First-principles data

InScN2 (space group R-3m, rhombohedral), +1.2% biaxial strain in the (0001) plane by DFT-PBEsol (remark: without LO-TO splitting) → highest-frequency Γ mode without LO–TO splitting 566 cm⁻¹
SnGeSi2P4 (space group I-4, tetragonal) by DFT-r2SCAN → theoretical band-gap energy 0.0 eV
galena (PbS) (space group Fm-3m, cubic) by DFT-PBEsol → theoretical smallest direct gap 0.354 eV; vs measured: smallest direct gap 0.41 eV (rocksalt, 300 K)
Co6TaTi (space group P4/mmm, tetragonal), +4.5% biaxial strain in the (100) plane by TPSS → density of states N(E) averaged over approximately EF ± 0.2 eV 0.919 states/eV per atom, electron spin polarization in an energy window around EF -83.12 %, largest on-site spin moment 1.260 Bohr magnetons
MgCu2-type Al2Lu by PET-OMat-S (machine-learned potential) → Hill shear modulus 63.25 GPa, Hill Young's modulus EH 151.0 GPa, elastic tensor component C11 173.0 GPa, elastic tensor component C12 36.75 GPa, elastic tensor component C44 60.19 GPa, VRH Poisson's ratio 0.194
MgSnN2 (space group P3m1) by DFT-PBEsol → density 5.071 g/cm3, average distance from each atom to its closest neighbor 2.043 Å, unit-cell edge length a 3.416 Å, unit-cell edge length c 5.542 Å, mean first-shell distance at the Sn site 1.990 Å
GaAlIn6S8 (space group Amm2, orthorhombic), +2.4% biaxial strain in the (010) plane by DFT-r2SCAN → strain energy per atom 5.076 meV per atom, average in-plane stress (tensile positive) 1.319 GPa
AlInCu2O4 (space group P-31m, trigonal) by DFT-r2SCAN → theoretical band-gap energy 1.2 eV